N out-diffusion at the Mo/Si-terminated tetragonal MoSi$_{2}$(110) surface, surface coverage of 9.3 N atoms per nm², 5 per supercell, most weakly adsorbed atom going from its most favorable site no deeper than 2.15 Å to its most favorable surface site, the rest left on the surface by BEEF-vdW + harmonic transition-state theory on rescaled rev-vdW-DF2 geometries and vibrations (remark: not checked against measurements; the layer reconstructs the surface, and other reconstructions may be lower; a whole plane shifted sideways, so it may depend on the slab's size) => log₁₀ rate constant (s⁻¹) at 200 °C -6.9, log₁₀ rate constant (s⁻¹) at 300 °C -3.4, log₁₀ rate constant (s⁻¹) at 400 °C -1.0
outdiffusion of atomic fluorine at the nickel/silicon-terminated NiSi(111) surface, b shortest, c longest (b < a < c), F layer of 5.2 nm⁻², 4 per cell, least tightly bound atom from its most stable site at depth ≤ 2.15 Å to its most stable site on the surface, with the others still on the surface by rev-vdW-DF2 + harmonic transition-state theory (remark: not checked against measurements; metastable, as a structure with another adatom moved lies lower; a whole plane shifted sideways, so it may depend on the slab's size; the saddle leads to a state with another adatom moved) => log₁₀ rate constant (s⁻¹) at 200 °C 10.8, log₁₀ rate constant (s⁻¹) at 300 °C 11.1, log₁₀ rate constant (s⁻¹) at 400 °C 11.4
inward diffusion of B at the Al-terminated γ-TiAl(110) surface, indices of the four-atom cell, 1.5 B atoms/nm², from its most stable site on the surface to that up to 2.15 Å deep by r2SCAN+rVV10 + harmonic transition-state theory on rescaled rev-vdW-DF2 geometries and vibrations (remark: not checked against measurements; the slab may have a lower magnetic state) => log₁₀ rate constant (s⁻¹) at 200 °C -0.1, log₁₀ rate constant (s⁻¹) at 300 °C 2.2, log₁₀ rate constant (s⁻¹) at 400 °C 3.8
near-surface N out-diffusion in Ru(10$\bar{1}$1), from the preferred subsurface site in the top 2.15 Å to the preferred adsorption site, at 1.5 N atoms per nm² by r2SCAN+rVV10 + harmonic transition-state theory on rescaled rev-vdW-DF2 geometries and vibrations (remark: the same calculation in rev-vdW-DF2 missed its lab check) => log₁₀ rate constant (s⁻¹) at 200 °C 11.5, log₁₀ rate constant (s⁻¹) at 300 °C 11.8, log₁₀ rate constant (s⁻¹) at 400 °C 12.1
outward diffusion of C at the Si/Ti-terminated TiSi(210) surface, axes b < c < a, 1.0 C atoms/nm², from its most stable site 2.15 to 4.3 Å deep to that up to 2.15 Å deep by rev-vdW-DF2 + harmonic transition-state theory (remark: not checked against measurements) => log₁₀ rate constant (s⁻¹) at 200 °C -2.3, log₁₀ rate constant (s⁻¹) at 300 °C 0.4, log₁₀ rate constant (s⁻¹) at 400 °C 2.3
nitrogen outdiffusion at silicon-terminated tetragonal WSi$_{2}$(112), 4.8 at./nm² of adsorbed N (4 per simulation cell), weakest-bound atom migrating from the deeper (2.15–4.3 Å) to the shallower (≤ 2.15 Å) subsurface region, most stable site in each, others as surface spectators by r2SCAN+rVV10 + harmonic transition-state theory on rescaled rev-vdW-DF2 geometries and vibrations (remark: not checked against measurements) => log₁₀ rate constant (s⁻¹) at 200 °C 6.6, log₁₀ rate constant (s⁻¹) at 300 °C 7.8, log₁₀ rate constant (s⁻¹) at 400 °C 8.6
near-surface F out-diffusion in W(110), surface coverage of 10.5 F atoms per nm², 6 per supercell, most weakly adsorbed atom going from its most favorable site no deeper than 2.15 Å to its most favorable surface site, the rest left on the surface by BEEF-vdW + harmonic transition-state theory on rescaled rev-vdW-DF2 geometries and vibrations (remark: not checked against measurements; the saddle leads to a state with another adatom moved) => log₁₀ rate constant (s⁻¹) at 200 °C 11.9, log₁₀ rate constant (s⁻¹) at 300 °C 12.1, log₁₀ rate constant (s⁻¹) at 400 °C 12.2
outward diffusion of N at the Si-terminated IrSi(011) surface, axes b < a < c, the most weakly bound atom of an adsorbed layer of 5.1 N atoms/nm² (4 per cell), with the others left on the surface, from its most stable site 2.15 to 4.3 Å deep to that up to 2.15 Å deep by rev-vdW-DF2 + harmonic transition-state theory (remark: not checked against measurements; the layer reconstructs the surface, and other reconstructions may be lower; a whole plane shifted sideways, so it may depend on the slab's size) => log₁₀ rate constant (s⁻¹) at 200 °C -5.8, log₁₀ rate constant (s⁻¹) at 300 °C -2.5, log₁₀ rate constant (s⁻¹) at 400 °C -0.2